Simulation summary

According to DFT-LDA, wurtzite-structure ZnO with 12.5% cation-site occupancy by gallium and 6.25% charge-compensating metal-site vacancies (fully relaxed, single Zn39Ga6O48 SQS) (remark: not checked against measurements) has a κ_⊥ (static, perpendicular to c, fixed strain) of 9.06 and an ε_zz (static, z ∥ c) at constant strain of 10.24.